DFT results

formula; symmetry; system; method; remark; result
hexagonal Fe3Zr2Si; P63/mmc, no. 194; -; PBEsol+DMFT; -; "max. long-lived d moment (PM state) 0.896 μB; maximum equal-time d-shell moment 1.946 μB"
Cu3Au-type Pt3Cr(311) surface; -; 7.0 Å slab; HISS; doubtful: the result may have an error that comes from the set-up or the analysis; maximum local spin moment 3.583 μB